Simulation summary

## orthorhombic Sc₃As₂S(010) surface in Immm, orthorhombic, 10.7 Å thick film
AM05 results
remark: doubtful
density of states within about 0.2 eV of the Fermi level: 0.264 states/eV per atom

## tetragonal PtNi₅Al₆ in P4/mmm, tetragonal, neutral vacant Al site (site 3 of 3), cell size N_atoms = 48
DFT (r2SCAN) results
mean outward shift of the defect site's first shell of neighbours: -0.037 Å
largest shift of a host atom: 0.063 Å

## tetragonal MoCr₈(101) surface in I4/mmm, tetragonal, 10.8 Å thick film
DFT (PBEsol) results
work function: 4.2 eV

## tetragonal Ti₄CuAl in P4/mmm, tetragonal, neutral vacant Cu site, cell size N_atoms = 24
DFT (r2SCAN) results
remark: doubtful: the average over energy may be far from the value at the Fermi level itself, and can even change the other way
density of states within about 0.4 eV of the Fermi level: 0.889 states/eV per atom

## Mg2TiAu3 in P4/mmm, (110) surface, 8.9 Å film
MACE-MPA-0 (machine-learned potential) results
surface energy: 0.9 J/m²

## orthorhombic Sr₃As₂ in Immm, orthorhombic
sX-LDA results
calculated band gap: 0.3 eV

## Sc4S3 in Cmmm, neutral S vacancy (site 1 of 2), 28-atom cell
DFT (PBEsol) results
density of states within about 0.4 eV of the Fermi level: 0.604 states/eV per atom

## Sc₂SnN, (11-20) film, thickness: approx. 10 Å, indexing: ordered cell, substitution: Y for outermost Sc
WC results
density of states within about 0.2 eV of the Fermi level: 0.465 states/eV per atom